Calculated properties

- Hf₀.₅Zr₀.₅O₂:Gd,Ce (antipolar Pbca, Gd = 12.5% of cations, Ce = 6.25% of cations, compensating V_O = 3.12% of O sites), σ = 0, single SQS configuration, Hf₁₃Zr₁₃Gd₄Ce₂O₆₂: HSE06 on r2SCAN+rVV10 geometries (remark: not checked against measurements; the antipolar phase is strongly distorted; 4f levels left out) calculated VBM–CBM gap (counting any defect levels) 3.58 eV
- α-PbO2-type TiO2 with 4 Sn for Ti in 8 formula units, one quasi-random cell, stress-free, space group P1: HSE06 on r2SCAN+rVV10 geometries (remark: not checked against measurements; the α-PbO2-type cell's phonons weren't tested) calculated VBM–CBM gap 4.32 eV
- wurtzite BeO doped with 50% Zn on the cation sites, σ = 0, single SQS configuration, Be₂₄Zn₂₄O₄₈: r2SCAN+rVV10 (remark: the same calculation in HSE06 missed its lab check) calculated VBM–CBM gap (counting any defect levels) 3.06 eV
- wurtzite-structure ZnO containing 16.7 at.% lithium and 16.7 at.% boron relative to total cations, σ = 0, single SQS configuration, Zn₃₂Li₈B₈O₄₈: r2SCAN+rVV10 (remark: the same calculation in HSE06 missed its lab check) calculated VBM–CBM gap (counting any defect levels) 1.73 eV
- Sc/Ta co-doped orthorhombic Pbcn ZrO₂ with 6.25% Sc and 6.25% Ta on the cation sites, σ = 0, single SQS configuration, Zr₂₈Sc₂Ta₂O₆₄: HSE06 on r2SCAN+rVV10 geometries (remark: not checked against measurements) calculated VBM–CBM gap (counting any defect levels) 5.80 eV
- ZrO₂:La,Al (antipolar Pbca, La = 6.25% of cations, Al = 6.25% of cations, compensating V_O = 3.12% of O sites), σ = 0, single SQS configuration, Zr₂₈La₂Al₂O₆₂: HSE06 on r2SCAN+rVV10 geometries (remark: not checked against measurements) calculated VBM–CBM gap (counting any defect levels) 5.16 eV
- 180° ferroelectric domain wall parallel to (100) in the polar orthorhombic (Pca2_1) phase of ZrO₂, tetragonal pattern retained, polar layers in registry, +1% biaxial strain perpendicular to the polar axis: r2SCAN+rVV10 (remark: not checked against measurements) calculated VBM–CBM gap (of a single domain, on the supercell's k-mesh) 4.40 eV, calculated VBM–CBM gap (with the walls, on the supercell's k-mesh) 4.36 eV, valence-band edge shift with respect to the single domain 0.00 eV, ΔEc relative to a single domain -0.04 eV
- (101̄0)-oriented 180° domain wall in ZnO with the wurtzite structure, m-plane IDB*, +4% basal-plane biaxial strain: r2SCAN+rVV10 (remark: not checked against measurements; small changes of the gap are unreliable) calculated VBM–CBM gap (of a single domain, on the supercell's k-mesh) 1.24 eV, calculated VBM–CBM gap (with the walls, on the supercell's k-mesh) 1.23 eV, valence-band edge shift with respect to the single domain 0.02 eV, ΔEc relative to a single domain 0.01 eV